Calculations on the (11-20) surface of CdMgSSe (P3m1) (4.2 Å film) with HSE06@PBE yield a computed band gap of 3.71 eV.